First-principles data

Within N12, Cr5Al in Cmmm (remark: doubtful: it includes the strain energy of another functional's geometry) is found to have a heat of formation of -0.02 eV per atom.
Within PBEsol, wurtzite-derived Zn2SbN3 in Cmc21 is found to have a V/N of 12.9 Å^3/atom.